Calculated properties

m-zirconia, defect pair of a substitutional Sc impurity at the Zr site and a substitutional Ti impurity at the Zr site (Sc(Zr)–Ti(Zr)), charge 0, spin 1/2, about C1 symmetry, nucleus: Zr with 7 O at 2.04 to 2.26 Å, 2.18 Å from the atom with the most spin / DD-PBE0 on HSE06 geometries (remark: a lower, rearranged state exists; the isotropic part lacks core polarization) / axial ⁹¹Zr hyperfine coupling b (A∥ = a + 2b): 0.39 MHz